crystal, symmetry, method, electron effective mass m* [m_e]
triclinic Zn3P2O8, P-1, hybrid DFT (HSE06), 0.44